First-principles data

orthorhombic Au2In3Sb2 (space group Fmm2), pressure: 4 GPa
functional: PBEsol
density of states within about 0.2 eV of the Fermi level: 0.408 states/eV per atom

orthorhombic MgIr2N6 (space group Cmmm)
functional: PBEsol
calculated band gap: 0.0 eV

rhombohedral InSnPS6 (space group R3)
functional: r2SCAN
volume: 21 Å³ per atom

orthorhombic TiNb2MoS8 (space group Imm2), pressure: 0.5 GPa
functional: rev-vdW-DF2
density of states within about 0.4 eV of the Fermi level: 0.650 states/eV per atom

monoclinic Ge4Si5C3 (space group Pm), pressure: 8 GPa
functional: PBEsol
calculated band gap: 0.0 eV

trigonal NaLiCuF6 (space group P-31m)
functional: PBEsol
volume: 12 Å³ per atom

MgHg2STe2 (space group Cm), at 2 GPa
functional: HSE06
calculated smallest direct gap: 0.939 eV

monoclinic LaTlInBiSe4 (space group P2/m)
functional: LDA
remark: doubtful: it includes the strain energy of another functional's geometry
formation energy: -0.8 eV per atom

MgCdSe2 (space group P4/mmm)
functional: SevenNet-0 (machine-learned potential)
formation energy: -0.8 eV per atom

tetragonal ordered Hf0.2Ti0.8W (space group P4/mmm)
functional: SevenNet-0 (machine-learned potential)
volume: 16 Å³ per atom

orthorhombic Mn2Fe4CoNi5 (space group Pmm2), uniaxially strained by -1% along [010]
functional: HSE06
calculated band gap: 0.0 eV

monoclinic HfSSe (space group C2/m), pressure: 1.5 GPa
functional: rev-vdW-DF2
calculated smallest direct gap: 0.539 eV

monoclinic Y2ZnMnO6 (space group C2/m), spins antiparallel between neighbouring (110) planes
functional: HSE06
calculated band gap: 3.5 eV

orthorhombic CoIrPt4 (space group Cmmm)
functional: PBEsol+DMFT
largest lasting moment of a d shell in the paramagnet: 1.388 μB
largest instantaneous moment of a d shell: 1.831 μB
mass enhancement of the quasiparticles: 1.984

Yb2O2S (space group P-3m1)
functional: SG4
remark: 4f levels left out
hole mass (harmonic mean over directions): 0.880 m_e

Sc2HfZr2Co2 (space group P1), +2% uniaxial strain along [100], other dimensions held
functional: HSE06
calculated band gap: 0.0 eV

Li2BaSiO4 (space group I-42m), +2% biaxial strain in the (100) plane, other dimensions held
functional: HSE06
calculated smallest direct gap: 6.303 eV
hole mass (harmonic mean over directions): 1.274 m_e
median energy of the optical transitions: 12.43 eV

D019 Ti3In (space group P63/mmc)
functional: r2SCAN
lattice constant a: 5.903 Å
lattice constant c: 4.774 Å
density: 5.958 g/cm³
mean distance to the nearest neighbour: 2.930 Å
shortest distance from Ti to its first shell of neighbours: 2.926 Å
longest distance from Ti to its first shell of neighbours: 2.970 Å
experimental value: a = 5.85 Å (Ni3Sn type)

monoclinic C16H6S6 (space group C2/c)
functional: DD-r²SCANH
calculated smallest direct gap: 2.913 eV

rhombohedral Sc6TaO12 (space group R-3)
functional: MACE-MPA-0 (machine-learned potential)
formation energy: -3.5 eV per atom

cubic LuCu7O12 (space group Im-3)
functional: MACE-MPA-0 (machine-learned potential)
volume: 10 Å³ per atom

tetragonal Ti3WRu3Co (space group P4mm)
functional: r2SCAN
lattice constant a: 3.048 Å
lattice constant c: 12.25 Å
density: 10.06 g/cm³
mean distance to the nearest neighbour: 2.628 Å

tetragonal K2WCl4I2 (space group I4/mmm)
functional: PBEsol
density of states within about 0.2 eV of the Fermi level: 1.081 states/eV per atom

orthorhombic Sn2Pb2GeSTe4 (space group Imm2), ε_biax = -1% in the (001) plane
functional: PBEsol
hole mass (harmonic mean over directions): 0.073 m_e
energy relative to the unstrained cell: 2.828 meV/atom
mean in-plane stress, positive in tension: -1.436 GPa

tetragonal LuAgSe2 (space group P-421m)
functional: r2SCAN
volume: 24 Å³ per atom

rhombohedral AuVF6 (space group R-3), uniaxially strained by +3% along [0001]
functional: MACE-MPA-0 (machine-learned potential)
energy relative to the unstrained cell: 0.201 meV/atom
uniaxial stress, positive in tension: 0.099 GPa

rhombohedral W2MoSi5C8 (space group R3m)
functional: PET-OMAD-S (machine-learned potential)
elastic constant C44: 60.29 GPa
Poisson's ratio (Hill average): 0.318
longitudinal speed of sound in a polycrystal: 7.245 km/s
transverse speed of sound in a polycrystal: 3.741 km/s
elastic Debye temperature: 557.4 K

Ag2MnWO6 (space group R3)
functional: mBEEF
onset of strong absorption (10 per μm): 2.136 eV
reflectance at 589 nm: 29.91 %
refractive index at 589 nm: 3.353
extinction coefficient at 589 nm: 0.430
refractive index at 193 nm: 1.620
extinction coefficient at 193 nm: 1.061

KNa5As2 (space group Immm)
functional: MACE-MPA-0 (machine-learned potential)
bulk modulus: 18 GPa

tetragonal Ti4AuIn3 (space group P4/mmm)
functional: r2SCAN
volume: 18 Å³ per atom

orthorhombic Ti5Co6Cu (space group Immm)
functional: HSEsol
volume: 12 Å³ per atom

monoclinic Cu2ZnGa2S5 (space group Cm)
functional: HSE06
calculated smallest direct gap: 1.726 eV